r2SCAN+rVV10 run on clean Mo(110), reaction ZnEt2 → ZnEt* + Et* (ZnEt2 = diethylzinc), 1.12 nm² of surface per supercell (remark: not checked against measurements) finished: reaction energy to the adsorbed products, relative to the separated reactants = -2.75 eV
RPBE//rev-vdW-DF2 run on Nb(CH3O)4(ads) → Nb(CH3O)3(ads) + CH3O(ads) on NbSi2(10-12) with Si termination (remark: this method puts whole depositions too far uphill) finished: reaction energy at infinite separation of the adsorbed species = -0.51 eV
optB88-vdW//rev-vdW-DF2 run on the reaction CH3NC(CH3)NCH* + O* → CH3NC(CH3)NC* + OH* on Rh(111) (remark: not checked against measurements) finished: reaction energy at infinite separation of the adsorbed species = 0.05 eV
RPBE//rev-vdW-DF2 run on the reaction SiBrCl* → SiBr* + Cl* on Si-terminated hexagonal MoSi2(10-11) (remark: not checked against measurements) finished: reaction energy at infinite separation of the adsorbed species = -0.39 eV
RPBE//rev-vdW-DF2 run on the reaction iPr-amd* + H2O* → HiPr-amd* + OH* on Cu(111), HiPr-amd: N,N'-diisopropylacetamidine, iPr-amd: N,N'-diisopropylacetamidinate (remark: not checked against measurements) finished: reaction energy at infinite separation of the adsorbed species = -0.24 eV
rev-vdW-DF2 run on the reaction CCO* → CO* + C* on Pt(111) (remark: not checked against measurements) finished: reaction energy at infinite separation of the adsorbed species = -0.63 eV
rev-vdW-DF2 run on cyclo[C(CHCH2)CCCHCH](a) → cyclo[C(CHCH)CCCHCH](a) + H(a) step on a NiSi2(111) slab with Si termination (remark: not checked against measurements) finished: reaction energy at infinite separation of the adsorbed species = 0.24 eV
r2SCAN+rVV10 run on Ge(111) with one Cl on each top Ge atom, etch step (*Ge)3GeCl + H(g) → (*Ge)2GeHCl + *Ge• (H• breaking the Ge-Ge back bond), periodic surface cell, 1.25 nm² in area (remark: not checked against measurements; its electronic state is in doubt) finished: reaction energy from the separated reactants to the product = -0.72 eV
RPBE//rev-vdW-DF2 run on reaction Ru(C2H5)(Cp)* → Ru(Cp)* + C2H5* on Ru(0001) (remark: this method puts whole depositions too far uphill) finished: reaction energy at infinite separation of the adsorbed species = -0.72 eV
RPBE//rev-vdW-DF2 run on the reaction cyclo[CCHCHCHCH]* → cyclo[CCCHCHCH]* + H* on Ni/Si-terminated NiSi(111) precovered with 13.0 Si per nm², 1.16 nm² cell (remark: not checked against measurements) finished: reaction energy at infinite separation of the adsorbed species = -0.40 eV
RPBE//r2SCAN+rVV10 run on a-SiO2 surface at a coverage of 4.1 Si-CH3 nm⁻², etch step (*O)2Si(CH3)2 + HCl(g) → (*O)SiCl(CH3)2 + *OH (HCl breaking the Si-O back bond), reacting Si: initial d(Si-O) = 1.64, 1.65 Å, d(Si-C) = 1.84, 1.85 Å, 1.65 Å bond broken, 1.45 nm² supercell (remark: not checked against measurements; may include the release of crowding strain; one patch of a glass that a learned potential made; one site of one small amorphous model) finished: reaction energy from separated reactants to product = 0.81 eV
r2SCAN on r2SCAN+rVV10 geometries run on vitreous ZrO2, reaction Zr-O + H2O → Zr-OH + H-O of one molecule with one Zr-O bond, at a typical 2.05 Å bond making Zr–O–Zr angles of 99° and 125°, target Zr bonded to 6 O, leaving O to 3 Zr (remark: the same calculation in r2SCAN+rVV10 missed its lab check on reaction energies; a learned potential made the glass; other bonds change too; the search is unsure in glasses with a metal; the attacked bond doesn't fully break) finished: energy of reaction from the separated gas molecule and glass, negative when energetically favored = 0.24 eV
optB88-vdW//rev-vdW-DF2 run on the reaction CH3NH* → CH2NH* + H* on Si/Ti-terminated Ti5Si3(0001) (remark: not checked against measurements; the program warned about an electronic state) finished: reaction energy at infinite separation of the adsorbed species = -0.90 eV
RPBE//rev-vdW-DF2 run on reaction Mo((CH3)3CNH)((CH3)3CN)(NH2)* → Mo((CH3)3CNH2)((CH3)3CN)(NH)* on Mo/N-terminated β-Mo2N(001) (remark: this method puts whole depositions too far uphill; the program warned about an electronic state) finished: reaction energy at infinite separation of the adsorbed species = 0.22 eV
optB88-vdW//rev-vdW-DF2 run on SiH3CH2CHCH2 dissociation into CH2CHCH2 and SiH3 on the Si-terminated (011) surface of MnP-type RhSi (lattice axes b < a < c) (remark: not checked against measurements) finished: reaction energy at infinite separation of the adsorbed species = -0.81 eV
rev-vdW-DF2//r2SCAN+rVV10 run on bare W(110), reaction [C4H10N]* + MoCl5 → Cl* + [C4H10N]MoCl4 at a full inhibitor layer of butylamine (bound by BuNH2 → C4H10N* + ½ H2; 6.1 per nm²), 1.48 nm² cell (remark: not checked against measurements; other bonds change too) finished: reaction energy to the adsorbed products, relative to the separated reactants = -0.37 eV, E(separated products) − E(separated reactants) = 0.32 eV